Calculated properties

loss of OH from HONO to give NO in the gas phase, parent molecule: nitrous acid / ωB97M-V//ωB97X-D3(BJ) (remark: not checked against measurements) / D_0 2.06 eV
the gas-phase dissociation Si(NH2)3 → Si(NH2)2 + NH2 / r²SCAN-D4//ωB97X-D3(BJ) (remark: not checked against measurements) / D_0 2.50 eV